Computed values

tetragonal AgIrTi4 in No. 123 | MACE-MPA-0 (machine-learned potential) | lowest optical-branch frequency at the BZ center (negative for an imaginary mode): 82.50 cm⁻¹
orthorhombic Al2B3N4P in No. 44 | DFT (LDA) | V/N: 8.6 Å3/atom
hexagonal CCuNTe in No. 186 | DFT-PBEsol | hole effective mass (harmonic mean over directions): 0.343 m_e | shear modulus (VRH average): 14.23 GPa | Hill-averaged Young's modulus: 38.43 GPa | elastic stiffness coefficient c11: 52.18 GPa | elastic stiffness coefficient c12: 28.73 GPa
monoclinic FeNaS4Ti in No. 8, 2.5 GPa | DFT-r2SCAN (remark: doubtful: the cell isn't fully relaxed) | V/N: 18.3 Å3/atom
rhombohedral CaF6Mn in No. 166 | N12 | highest spin moment of any atom: 2.622 Bohr magnetons
tetragonal Ag2Hf in No. 129 | optB88-vdW | V/N: 19.1 Å3/atom
trigonal F6FeInSr in No. 156 | DFT-r2SCAN (remark: without LO-TO splitting) | top zone-centre optical mode: 501 cm⁻¹
monoclinic Ca3Ga2P4 in No. 15 | DFT-HSE06 | V/N: 22.4 Å3/atom
tetragonal ClFRb in No. 139 | DD-r²SCANH | calculated band-gap energy: 6.91 eV
rhombohedral Co3PtSi4 in No. 146 | PET-OMAD-S (machine-learned potential) | shear modulus (VRH average): 82.59 GPa | Hill-averaged Young's modulus: 220.6 GPa | elastic stiffness coefficient c11: 332.5 GPa | elastic stiffness coefficient c12: 167.1 GPa | elastic stiffness coefficient c13: 161.6 GPa | elastic stiffness coefficient c33: 363.5 GPa
Zr4Ga2CN in P-3m1 | DFT-PBEsol | elastic stiffness coefficient c44: 104.3 GPa | polycrystalline Poisson's ratio ν (Hill average): 0.231 | longitudinal wave speed c_L in a polycrystal: 6.328 km/s | aggregate shear-wave velocity V_S: 3.744 km/s | Debye temperature derived from elastic moduli: 488.2 K
SiBr4 in I-42m | DD-RSH-CAM | calculated minimum direct band gap: 7.874 eV
tetragonal NiS6Ta2 in No. 136 | PBEsol+DMFT | largest paramagnetic-state d-shell local moment at long times: 0.194 Bohr magnetons | maximum instantaneous local moment of a d shell: 0.968 Bohr magnetons | m*/m_band: 1.186
tetragonal GeSi5 in No. 119, [110] axis strained uniaxially by -3% | DFT-r2SCAN | lowest optical-branch frequency at the BZ center (negative for an imaginary mode): 122.0 cm⁻¹ | lattice thermal conductivity at 300 K, averaged over x, y and z: 69.37 W/mK | κ_L perpendicular to c at 300 K: 75.73 W/mK | mean κ_lat of the monoisotopic crystal at T = 300 K: 77.14 W/mK
monoclinic Ag5In in No. 12 | DFT-HSE06 | V/N: 18.4 Å3/atom
ZnHgSn2O6 in R3 | DFT-PBEsol | Debye temperature derived from elastic moduli: 431.0 K
Zr2FeZn in P4/mmm | DFT-HSE06 | calculated band-gap energy: 0.00 eV
tetragonal Al2CO (aluminum monoxycarbide) in No. 122 | DFT-PBEsol (remark: without LO-TO splitting) | top zone-centre optical mode: 804 cm⁻¹
L21 InPd2Ti | DFT-PBEsol | formation energy from the elements: -0.60 eV/atom
cubic AlHgSc2 in No. 225, constrained to the Sc2AlIn lattice | DFT-PBEsol | lowest optical-branch frequency at the BZ center (negative for an imaginary mode): 109.1 cm⁻¹
rhombohedral BaBi2Se4 in No. 166, constrained to the BaBi2S4 lattice | LDA (VWN) | calculated minimum direct band gap: 0.426 eV
LaClBrI in R3m | rVV10 | V/N: 34.5 Å3/atom
trigonal ordered In0.5Ga0.5P0.25As0.75 in No. 156, 6 GPa | HSE12s | calculated band-gap energy: 0.94 eV
monoclinic AlGaHgSe2Te2 in No. 5 | rMS-RPBEl | V/N: 30.6 Å3/atom